When a sodium dopant on a hafnium site in m-HfO<sub>2</sub> (net spin 1 μB at charge 0 and 0 μB at charge -1, in a metastable form at charge -1) is calculated with HSE06, the mass-weighted structural difference ΔQ = (Σ m<sub>i</sub> ΔR_i²)^½ between charge states 0 and -1 is 5.06 amu^½ Å and the max. atomic displacement, 0/-1 is 0.70 angstrom.
When a tin-vacancy complex in Si (net spin 2 μB at charge 0 and 1 μB at charge -1) is calculated with HSE06 (remark: it has rearranged away from the named sites; the spin is unsure), the mass-weighted structural difference ΔQ = (Σ m<sub>i</sub> ΔR_i²)^½ between charge states 0 and -1 is 0.81 amu^½ Å and the max. atomic displacement, 0/-1 is 0.05 angstrom.
We ran HISS on a nitrogen vacancy in beta-Si<sub>3</sub>N<sub>4</sub> (on the N site with 3 Si neighbours at a mean 1.74 Å, net spin 1 μB at charge 0 and 0 μB at charge -1, in a metastable form at charge 0) and found that its mass-weighted structural difference ΔQ = (Σ m<sub>i</sub> ΔR_i²)^½ between charge states 0 and -1 is 1.67 amu^½ Å and its max. atomic displacement, 0/-1 is 0.24 angstrom.